1. Pd₂SnPtTe₄ in Pm, 1/1 superlattice: PET-OMAD-S (machine-learned potential) volume 23 Å3/atom
2. M'-YTaO4 in P2/c: DFT-PBEsol (remark: doubtful) electron band mass 1.68 m_0
3. SnGeSSe in Pm: rev-vdW-DF2 volume 24 Å3/atom
4. TiNbCo₂Pt₂Al₂ in Pmmm, 2/2 superlattice: DFT-r2SCAN formation energy per atom -0.5 eV per atom